DFT results

crystal & space group & case & functional & result & expt. \\
\hline
rhombohedral ordered Sc$_{0.5}$Al$_{0.5}$N & R-3m & +1% biaxial strain in the (11-20) plane & vdW-DF-cx & lowest optical phonon at the zone centre (negative if imaginary) 207.3 cm⁻¹ & - \\
SiGe3C4 & P-43m & +3% biaxial strain in the (111) plane & GGA-PBEsol & lowest optical phonon at the zone centre (negative if imaginary) 206.3 cm⁻¹; mean electronic relative permittivity 8.149; long-wavelength refractive index (mean over directions) 2.855 & - \\
trigonal Ag1 Al1 S2 & P3m1 & -1% uniaxial strain along [1-100] & r2SCAN meta-GGA & lowest optical phonon at the zone centre (negative if imaginary) 34.30 cm⁻¹; mean electronic relative permittivity 6.830; long-wavelength refractive index (mean over directions) 2.614 & unstrained Ag1 Al1 S2 (chalcopyrite, I-42d): refractive index = 2.3 \\
tetragonal Mg3 S2 Se1 & I-4m2 & - & GGA-PBEsol & lowest optical phonon at the zone centre (negative if imaginary) 79.85 cm⁻¹ & - \\